Calculated properties

| compound | case | theory | remark | result |
|---|---|---|---|---|
| hydroxylated monoclinic ZrO₂(-111) surface (4.5 bridging OH/nm²) | surface O atom (bonded to N of the adsorbate; 2.1 Å above the adsorbate-free surface's top heavy atom) beside reacted NF3 (split into NO (with O from the slab, with no bond to the surface) and 3 × F (on Zr)), adsorbed at a surface density of 0.75 × 10¹⁴ per cm² | r2SCAN+rVV10 | other products may be lower | length of the O-N bond to the adsorbed species 1.10 Å |
| bare RuAl(110) | O atom (bonded to N, and to Ru of the surface) of intact adsorbed Co(CO)3(NO), coverage 1.00 per nm² | r2SCAN+rVV10 | at best metastable, as a reacted form is lower | length of the O–N bond 1.29 Å; bond length between adsorbate O and surface Ru 2.13 Å; z coordinate relative to the highest non-hydrogen atom of the slab without adsorbate 2.1 Å |
| bare Ru(0001) surface | O atom (bonded to N, and to Ru of the surface) of intact adsorbed N2O, adsorbed at a surface density of 0.99 × 10¹⁴ per cm² | r2SCAN+rVV10 | at best metastable, as a reacted form is lower | length of the O–N bond 1.37 Å; bond length between adsorbate O and surface Ru 2.06 Å; z coordinate relative to the highest non-hydrogen atom of the slab without adsorbate 2.0 Å |
| beta-Si₃N₄ | vacancy–oxygen complex (V_Si–Oᵢ), q = -3, point group Cs | PBEsol at r2SCAN's lattice | the defect has a further local mode, which wasn't calculated | oxygen–nitrogen bond distance in the defect center 1.345 Å |
| bare α-Al2O3(0001) | O atom (bonded to N, and to Al of the surface) of intact adsorbed N2O, coverage 0.73 per nm² | r2SCAN+rVV10 | - | length of the O–N bond 1.20 Å; bond length between adsorbate O and surface Al 2.04 Å; z coordinate relative to the highest non-hydrogen atom of the slab without adsorbate 2.2 Å |